Computed values

[r2SCAN meta-GGA] Fe₅Sn(401̄) surface [C2/m, #12]: work function Φ = 4.08 eV